{"formula": "cubic In₄Sn₄SbP₃", "sg": "P4̄3m", "xc": "AM05", "ΔEf [eV atom⁻¹]": 0.3}